DFT results

compound; space group; case; method; hole effective mass mh* harmonically averaged over directions [mₑ]; strain energy [meV/atom]; average in-plane stress (σxx + σyy)/2 (tensile > 0) [GPa]
MoSeTe; Pm; +1.6% biaxial strain in the (001) plane; vdW-DF-C09; 1.255; 6.074; 2.616